Computed values

r2SCAN+SOC gives monoclinic Ag2CuIn4 (0 0 1) (C2/m, no. 12) (10.5 Å thick layer) a theoretical band gap of 0.00 eV.
HSE06 gives Na substituting for Pb (Na_Pb) (site 4 of 4) in monoclinic Pb7STe6 (C2/m, no. 12) (1 out of 21) a theoretical widest gap near the Fermi level of 1.152 eV and a theoretical gap between filled and empty levels of 0.000 eV.
LAK predicts that B1 MgO has a theoretical widest gap near the Fermi level of 6.012 eV and a theoretical gap between filled and empty levels of 6.012 eV. Measurements on it find a band gap of 7.8 eV (magnesia).
PBEsol gives Mn substituting for In (Mn_In) in rock-salt InAs (Fm-3m, no. 225) (1 out of 16) a density of states within about 0.4 eV of the Fermi level of 0.499 states/eV per atom, a spin polarisation near the Fermi level of 1.34 % and a largest spin moment on one atom of 2.805 μB.
HSE06 gives neutral Sn on the Y site (Sn_Y) in tetragonal Mg2YSnN (P4/mmm, no. 123) (simulation box of 30 atoms) a density of states within about 0.4 eV of the Fermi level of 0.130 states/eV per atom.
SevenNet-l3i5 (machine-learned potential) predicts that N substituting for B (N_B) (7-fold site) in rhombohedral NiB4 (R-3m, no. 166) (1 out of 52) has a substitution energy of 0.30 eV.
r2SCAN predicts that orthorhombic Rh3Cu2Ag2 (Cmcm, no. 63) has a formation energy of 0.15 eV per atom.
AM05 gives orthorhombic Zr3MoZn2 (Cmmm, no. 65) a theoretical band gap of 0.00 eV.
r2SCAN gives a neutral Ca vacancy defect (Vac_Ca) in tetragonal Ca2Zn4Ga3Si (P-4m2, no. 115) (simulation box of 30 atoms) a mean outward shift of the defect site's first shell of neighbours of -0.013 Å and a largest shift of a host atom of 0.072 Å.
r2SCAN gives Cr substituting for Si in Al2SiO5 (Pnnm) (1 in 4) a net spin moment of the cell of 2 μB and a largest spin moment on one atom of 1.642 μB.
HSE06 gives Pd substituting for Ni in NiAlGe (F-43m) (1 in 8) a substitution energy of -0.22 eV.
MACE-MPA-0 (machine-learned potential) gives Rb substituting for Sr (Rb_Sr) in double perovskite Sr2AlTaO6 (1 out of 8) a substitution energy of 4.19 eV.
HSE06 predicts that Fe substituting for Ir (site 3 of 3) in Zr2Ir3Ni3 (Pmmm) (16.7% Fe) has a density of states within about 0.4 eV of the Fermi level of 0.197 states/eV per atom, a spin polarisation near the Fermi level of -43.20 %, a net spin moment of the cell of 5.98 μB and a largest spin moment on one atom of 3.236 μB.
HSE06 gives orthorhombic Na5InO4 (0 1 0) (Pmmn, no. 59) (15.2 Å thick layer) a mean distance to the nearest neighbour of 2.163 Å, a distance between the film's outermost nuclei of 14.64 Å and a shortest distance between two atoms of 2.032 Å.
PBEsol predicts that tetragonal Ir5Rh4Co (P4/mmm, no. 123) has a bulk modulus of 334 GPa.
PET-MAD-S 1.6 (machine-learned potential) gives monoclinic Zr4MoW3Si4 (C2/m, no. 12) (remark: doubtful: the cell and its end members may not have kept one structure) an energy of mixing from ZrMoSi and ZrWSi in the I4/mmm structure of 2.005 meV/atom.
r2SCAN gives Ag6Ni2RhAu3 (Cmmm) a density of 12.69 g/cm³, a mean distance to the nearest neighbour of 2.728 Å, a lattice constant a of 3.955 Å, a lattice constant b of 11.93 Å, a lattice constant c of 8.087 Å and a mean distance from Ni to its 12 nearest neighbours of 2.760 Å.
rVV10 predicts that F substituting for S (F_S) (site 2 of 3) in trigonal Hf3Ta2S3Se7 (P3m1, no. 156) (1 out of 9) has a substitution energy of -1.64 eV.
r2SCAN gives orthorhombic Ba3Al2Ge2 (Immm, no. 71) a volume of 32.0 Å³ per atom.
PBEsol predicts that a neutral Li interstitial in Cu2HfAs2 (P-3m1) (30-atom cell) has a density of states within about 0.4 eV of the Fermi level of 0.273 states/eV per atom.
PBEsol predicts that S substituting for O (S_O) (2-fold site) in orthorhombic MgVO3 (Cmcm, no. 63) (1 out of 24) has a net spin moment of the cell of 8 μB and a largest spin moment on one atom of 0.903 μB.
PBEsol gives Ti3W3Al2 (R32) a volume of 15.5 Å³ per atom.
optPBE-vdW gives tetragonal Zr2Ni2Ag (P4/mbm, no. 127) a volume of 16.9 Å³ per atom.
PBEsol predicts that a neutral As vacancy (site 1 of 3) in Al6PAs5 (P-4m2) (48-atom cell) has a largest spin moment on one atom of 0.080 μB.
r2SCAN gives tetragonal V5WRu4 (1 1 0) (P4/mmm, no. 123) (8.5 Å thick layer) a mean distance to the nearest neighbour of 2.509 Å, a distance between the film's outermost nuclei of 6.447 Å and a shortest distance between two atoms of 2.392 Å.
PET-OMat-S (machine-learned potential) predicts that tetragonal Sc5Al3N8 (P4mm, no. 99) has a formation energy of -1.60 eV per atom.
SOGGA gives a (10-10) thin film of Ti3In3Al2 (around 13 Å in thickness, indices relative to the ordered structure's axes, outermost Al exchanged for Ga) a density of states within about 0.2 eV of the Fermi level of 0.749 states/eV per atom.
AM05+U predicts that CaTi4O8 (R-3m) has a density of states within about 0.4 eV of the Fermi level of 0.434 states/eV per atom.
HSE06 predicts that I substituting for Te (site 1 of 4) in Cd3STe2 (P1) (1 in 8) (remark: doubtful: it includes the strain energy of another functional's geometry) has a substitution energy of 0.83 eV.
PET-OMAD-S (machine-learned potential) predicts that orthorhombic Mo5WGe6Si6 (Amm2, no. 38) has a shear modulus (Hill average) of 144.2 GPa, a Young's modulus (Hill average) of 344.9 GPa, a highest zone-centre vibration of the computed cell of 366.5 cm⁻¹, an energy of mixing from WGeSi and MoGeSi in the Fmm2 structure of -0.686 meV/atom, a Poisson's ratio (Hill average) of 0.196 and a longitudinal speed of sound in a polycrystal of 6.768 km/s.
r2SCAN+rVV10 gives orthorhombic BaCoO3 (Cmcm, no. 63) a formation energy of -1.96 eV per atom.
optB88-vdW gives a neutral Ir vacancy defect (Vac_Ir) in tetragonal Ti2IrGe2 (P4/mnc, no. 128) (40-atom host supercell, chemical potentials taken from the elemental phases) (remark: doubtful: it includes the strain energy of another functional's geometry) a formation energy of 1.67 eV.